formula, symmetry, case, functional, remark, result
orthorhombic Ag₂SnTeS₂ (1 0 0) surface, Cmc2₁, "outermost layer Ag, subsurface S", r2SCAN+rVV10, -, surface energy 0.3 J/m²
Ag10Si4O13, P-1, "Ag vacancy, site 2i at 0.21 0.17 0.56, in equilibrium with the phases into which the crystal would decompose", r2SCAN with HSE06 band edges, further charges may be stable, formation energy with Fermi level at valence band top (charge 0) 0.63 eV; formation energy with Fermi level at valence band top (charge -1) 1.45 eV
K4Er3ScO8, R-3m, "K vacancy, site 3a at 0 0 0", r2SCAN with HSE06 band edges, further charges may be stable, emission width at 300 K (electron capture at charge 0) 0.64 eV
orthorhombic Ti₃Sn₇O₂₀, Cmmm, Sn interstitial (Snᵢ), r2SCAN with HSE06 band edges, further charges may be stable, unpaired electrons (charge +4) 0.00; unpaired electrons (charge +3) 1; unpaired electrons (charge +2) 0.00
cubic V₇Ge (1 1 1) surface, Pm3̄, "outermost layer a half layer of V, subsurface 3 V", DFT-r2SCAN, -, work function 3.8 eV
tetragonal BeZnGe₂As₄, I4̄2m, "Li at the Be position (Li_Be), growth conditions giving the lowest defect formation energy", r2SCAN with HSE06 band edges, -, formation energy with Fermi level in mid gap 0.99 eV
monoclinic Ba₂TiS₄, P2₁/m, Ti interstitial (Tiᵢ), r2SCAN+rVV10 with HSE06 band edges, -, unpaired electrons (charge +4) 0.00; unpaired electrons (charge +3) 1; unpaired electrons (charge +2) 2; unpaired electrons (charge +1) 3; unpaired electrons (charge 0) 4; unpaired electrons (charge -1) 5
orthorhombic CsAsSe₂, Pbca, "vacant Cs site (Va_Cs), growth conditions giving the lowest defect formation energy", r2SCAN+rVV10 with HSE06 band edges, further charges may be stable, formation energy with Fermi level at valence band top (charge -1) 1.39 eV
monoclinic HfZrO₄, Pc, "H–vacancy defect pair (Hᵢ–Va_Zr), ordered arrangement of the alloy atoms", DFT-HSE06, v_Zr–H_i(-5) may not be converged; v_Zr can rearrange into a lower defect, binding energy (positive if they attract) (v_Zr(-4) + H_i(-1) → v_Zr–H_i(-5)) 0.15 eV
tetragonal BaMgAsF, P4/nmm, vacant As site (Va_As), r2SCAN with HSE06 band edges, further charges may be stable, zero phonon line (electron capture at charge +2) 1.65 eV; relaxation energy (electron capture at charge +2) 0.45 eV; mean phonon energy (electron capture at charge +2) 29 meV; lower bound on the Huang Rhys factor (electron capture at charge +2) 15.5; classical barrier to nonradiative capture (electron capture at charge +2) 0.81 eV; emission peak if radiative (electron capture at charge +2) 1.20 eV
MnP-type NiGe, -, dilute Al impurity, DFT-r2SCAN, it replaces Ge, heat of solution at saturation 0.37 eV; change of volume -1.2 Å³ per solute atom
cubic MgCd₇Te₈ (2 1 0) surface, F4̄3m, "outermost layer a half layer of Te, subsurface MgCd₃, from the bulk band edges", DFT-HSE06, -, electron affinity 4.5 eV
cubic Ga₃AlSb₄, P4̄3m, antisite Sb on the Al sublattice (Sb_Al), DFT-HSE06, -, transition level above valence band (+2/+1) 0.55 eV; transition level below conduction band (+2/+1) 0.51 eV; transition level above valence band (+1/0) 0.87 eV; transition level below conduction band (+1/0) 0.19 eV
Mn4Al13Si4, F-43m, "(100) surface, ending in half a plane of Al over 5 Al, Al, 2 Si, 2 Mn and Al", DFT-r2SCAN, -, work function 4.2 eV
ilmenite-type ZnSnO₃, R3̄, Ni at the Sn position (Ni_Sn), DFT-HSE06, -, transition level above valence band (0/-1) 1.87 eV; transition level below conduction band (0/-1) 1.49 eV; transition level above valence band (-1/-2) 2.20 eV; transition level below conduction band (-1/-2) 1.15 eV
Bi2TeO6, P21/c, "F on O's site, site 4e at 0.26 0.78 0.1", DFT-HSE06, -, transition level above valence band (+1/-1) 3.18 eV; transition level below conduction band (+1/-1) 1.74 eV
monoclinic GeAs₂O₄, P2₁/c, "F at the O position (F_O), 4e (0.17, 0.7, 0.52)", r2SCAN with HSE06 band edges, further charges may be stable, zero phonon line (electron capture at charge +1) 2.16 eV; relaxation energy (electron capture at charge +1) 1.59 eV; mean phonon energy (electron capture at charge +1) 27 meV; lower bound on the Huang Rhys factor (electron capture at charge +1) 59.6; classical barrier to nonradiative capture (electron capture at charge +1) 0.05 eV
trigonal SrMg₂N₂, P3̄m1, antisite Sr on the Mg sublattice (Sr_Mg), r2SCAN with HSE06 band edges, -, transition level above valence band (+1/0) 0.43 eV; transition level below conduction band (+1/0) 2.48 eV
orthorhombic AlIrO₄ (1 1 0) surface, Cmmm, "outermost layer a half layer of Al, subsurface O", DFT-r2SCAN, -, surface energy 1.9 J/m²
theta-Al₂O₃, -, Si–Hf defect pair (Si_Al–Hf_Al), DFT-HSE06, -, metastable transition level above valence band (+2/+1) 5.26 eV; metastable transition level below conduction band (+2/+1) 1.31 eV; metastable transition level above valence band (+1/0) 4.47 eV; metastable transition level below conduction band (+1/0) 2.10 eV
monoclinic Ta₃Te₄ (6 0 1̄) surface, C2/m, "outermost layer a half layer of Te, subsurface Ta, a half layer of Te and 2 Te", DFT-r2SCAN, -, work function 4.8 eV
monoclinic GeBr₂F₁₀ (0 0 1) surface, P2₁/c, "outermost layer a half layer of F, subsurface a half layer of F, Br, F, F, a half layer of F, F, Ge, F, a half layer of F and F, from the bulk band edges", DFT-HSE06, -, ionization potential 9.6 eV
trigonal Cd₂SeS, P3m1, Se interstitial (Seᵢ), r2SCAN+rVV10 with HSE06 band edges, -, unpaired electrons (charge +2) 0.00; unpaired electrons (charge +1) 1; unpaired electrons (charge 0) 0.00
alpha-quartz SiO2, P3221, S on O's site next to interstitial Na, DFT-r2SCAN, -, transition level above valence band (0/-1) 4.72 eV